First-principles data

freestanding HfO2 membrane with (111) faces and 3 cation layers, derived from the polar oIII polymorph (Pca2_1), polar axis c, 1×2 cell, with 1 × (O²⁻ added on the positive face and O²⁻ taken off on the negative face) per 90 Å² cell | r²SCAN on r²SCAN+rVV10 geometries (remark: not checked against measurements) | energy change from the bare film (per pair of charges put on the faces, negative if favorable) -0.292 eV | vacuum level at the polarization's positive face minus that at its negative face 0.18 eV
freestanding Hf0.5Zr0.5O2 membrane with (011) faces and 8 cation layers, derived from the polar oIII polymorph (Pca2_1), polar axis c, Hf and Zr in alternate planes, with 1 × (O replaced by N on the positive face and H⁺ added on the negative face) per 37 Å² cell | one-shot HSE06 on r²SCAN+rVV10 orbitals and geometries (remark: not checked against measurements; the bare film is only metastable) | energy change from the bare film (per pair of charges put on the faces, taking up NH3 and giving off H2O, negative if favorable) 0.482 eV
a free-standing (101) film of 8 cation layers cut from polar orthorhombic (Pca21) ZrO2, polar axis c, with 1 × (O replaced by N on the positive face and H⁺ added on the negative face) per 37 Å² cell | one-shot HSE06 on r²SCAN+rVV10 orbitals and geometries (remark: not checked against measurements; the bare film is only metastable) | energy change from the bare film (per pair of charges put on the faces, taking up NH3 and giving off H2O, negative if favorable) -0.015 eV